{"compound": "rhombohedral CaLa2FeO6", "space_group": "R-3, no. 148", "system": "lattice parameters set to SrLa2FeO6 values", "method": "DFT (LDA)", "computed energy band gap [eV]": 0.0}